First-principles data

Within r2SCAN meta-GGA, Cu2ZnSi2 (space group C2/m) (-2% (001) biaxial strain) is found to have a largest Cu–ligand distance in the first coordination shell of 2.662 Å and an out-of-plane strain ε_⊥ for the (001) orientation of 2.837 %.
NiCu9 (space group Cm) (-2% uniaxial strain along [001]) was studied in r2SCAN meta-GGA, where its largest Cu–ligand distance in the first coordination shell equals 2.598 Å and its mean lateral strain ε_lat equals 0.789 %.
Within HSE06 hybrid DFT, Cu2ZnGeS3Te (space group P1) (at 6 GPa) is found to have a largest Cu–ligand distance in the first coordination shell of 2.544 Å and a volume change of -7.509 %.
Within r2SCAN meta-GGA, Pd2Cu13 (space group P-1) is found to have a largest Cu–ligand distance in the first coordination shell of 2.695 Å.
Cu4P3S4 (space group P-1) (-2.4% (001) biaxial strain) was studied in r2SCAN meta-GGA, where its largest Cu–ligand distance in the first coordination shell equals 2.921 Å and its out-of-plane strain ε_⊥ for the (001) orientation equals 2.282 %.
Within r2SCAN meta-GGA, thortveitite-type copper pyroarsenate (-0.8% [001] uniaxial strain) is found to have a largest Cu–ligand distance in the first coordination shell of 1.982 Å and a mean lateral strain ε_lat of 0.260 %.
Within r2SCAN meta-GGA, Cu4CdHgSn2Te8 (space group Amm2) (external pressure of 4 GPa) is found to have a largest Cu–ligand distance in the first coordination shell of 2.524 Å and a volume change of -6.724 %.
Within r2SCAN meta-GGA, TaW3Cu2 (space group Cmmm) (-3% [010] uniaxial strain) is found to have a largest Cu–ligand distance in the first coordination shell of 3.314 Å and a mean lateral strain ε_lat of 0.984 %.
SrCaPd2CuGe3 (space group P1) (+2% uniaxial strain along [001]) was studied in r2SCAN meta-GGA, where its largest Cu–ligand distance in the first coordination shell equals 2.436 Å and its mean lateral strain ε_lat equals -0.944 %.
Zr3Ir2Cu (space group Cmmm) (-3% uniaxial strain along [001]) was studied in r2SCAN meta-GGA, where its largest Cu–ligand distance in the first coordination shell equals 2.833 Å and its mean lateral strain ε_lat equals 1.323 %.
C12H12Br4CuN2 (space group P-1) (+1.6% (100) biaxial strain) was studied in r²SCAN+D3(BJ), where its largest Cu–ligand distance in the first coordination shell equals 2.454 Å.
Within r2SCAN meta-GGA, TaWMo4CuIr (space group Pmm2) (+1% (010) biaxial strain) is found to have a largest Cu–ligand distance in the first coordination shell of 2.831 Å and an out-of-plane strain ε_⊥ for the (010) orientation of -0.606 %.